Calculated properties

With LAK on r2SCAN geometries, we obtain for an O atom (neighbours Ga at 1.81 Å (which has 4 O), Ga at 1.86 Å (3 O), In at 2.39 Å (4 O); 3.21 Å from the defect) at an O vacancy holding one H (charge -1; as H on metal; the missing O was bonded to 2 Ga and 1 Zn; nearest metals Ga at 2.0 Å, Ga at 2.2 Å, In at 2.6 Å, Zn at 2.6 Å and Ga at 3.3 Å) in a-InGaZnO4 at a low density of 5.24 g/cm³ (remark: such values missed their lab check; a learned potential made the glass; it may ionize in a larger cell; metals trap two of the electrons, and in HSE06 such forms are almost never as stable as charge +1) an electric quadrupole coupling constant C_Q of the O-17 nucleus of 4.12 MHz and an EFG tensor asymmetry of 0.52.